Computed values

Task: estimate the PET-OMat-S (machine-learned potential) result for LaPd2Cd [R-3m].
Answer: bulk modulus K 67 GPa

Q: What does PET-OMat-S (machine-learned potential) give for In2GaP2Sb [Cm]?
A: The bulk modulus K is 53 GPa.